Computed values

orthorhombic CoNiGeSi (Pmn21); PBEsol; volume: 12.2 Å3/atom
hexagonal CaIn2P2(11-20) surface (P63/mmc), 6.0 Å thin film; PBEsol; average nearest-neighbor distance ⟨d_NN⟩: 2.562 angstrom; film thickness measured between the outermost atomic centers: 4.206 angstrom; minimum distance between any two atoms: 2.443 angstrom
chalcopyrite AgAlS2 (I-42d), (110) surface, 4.0 Å film; PBEsol; average nearest-neighbor distance ⟨d_NN⟩: 2.264 angstrom; film thickness measured between the outermost atomic centers: 3.056 angstrom; minimum distance between any two atoms: 2.207 angstrom
monoclinic ordered GaP0.2As0.8 (Cm); r2SCAN; unit-cell parameter a: 13.18 angstrom; lattice constant b: 3.978 angstrom; c: 9.737 angstrom
rhombohedral ordered In0.5Ga0.5P0.5As0.5(11-20) surface (R3m), 4.1 Å thin film; HSE06@PBE; calculated bandgap energy: 2.39 eV
monoclinic ordered In0.2Al0.8Sb (Cm), neutral missing Al atom (VAl) (site 1 of 4), 30-atom supercell; PBE; maximum spin magnetic moment on a single atom: 0.091 Bohr magnetons
Mg4TeSe3 (R3m), (11-20) surface, 4.3 Å film; HSE06; electron affinity: 3.00 eV
monoclinic Ir3Te2Se4 (Cm); r2SCAN; volume: 21.1 Å3/atom
MnFeTa2O8 (Cm); PBE; net magnetic moment μ: 0.68 Bohr magnetons per atom
orthorhombic ordered Ge0.5Si0.5O2(010) surface (Cmmm), 12.3 Å thin film; r2SCAN; electron affinity: 4.97 eV
Heusler Ru2TiSn (Fm-3m), (110) surface, 6.6 Å film; PBEsol (remark: doubtful); electronic density of states near the Fermi level (within about 0.2 eV): 0.793 states/eV per atom
orthorhombic ordered Ga0.2Al0.8Sb(100) surface (Imm2), 8.7 Å thin film; LAK; electron affinity: 3.88 eV